We ran DFT (PBEsol) on Y$_2$GaVO$_7$ [Cm] (-2.25% uniaxial deformation along [010], cell otherwise fixed) and found that its average nearest-neighbor distance ⟨d$_{NN}$⟩ is 1.835 angstrom, its shortest V–X distance (X in the first shell) is 1.677 angstrom and its largest V–ligand distance in the first coordination shell is 1.732 angstrom.

We ran DFT (PBE) on GaInN2 [P3m1] (at 0.5 GPa) and found that its lowest zone-center optical phonon frequency (negative if imaginary) is 105.5 1/cm.